Simulation summary

Task: estimate the MACE-MPA-0 (machine-learned potential) result for a neutral O interstitial in stishovite (SiO2) [P42/mnm] (24-atom cell, O-rich).
Answer: ΔEf 5.37 eV

Task: estimate the PBEsol result for the neutral Pt vacancy (11-fold site) in Pt₅NiGeSi₂ [Cm] (27-atom cell, from the pure elements).
Answer: ΔEf 0.73 eV